We ran r²SCAN on MgCdSiS4 (I-4) and found that its crystal density is 2.88 g/cc, its energy relative to the most stable decomposition products is 26 meV atom⁻¹ and its cohesive energy E_c is 3.79 eV atom⁻¹.